Computed values

Within r2SCAN, LiBiTiSnO6 (R3, no. 146) (+0.75% axial strain in the [11-20] direction) is found to have a calculated minimum direct band gap of 2.660 eV.